Simulation summary

Task: estimate the r²SCAN+U result for inverse spinel NiGa2O4 [Imma].
Answer: formation energy from the elements -1.9 eV per atom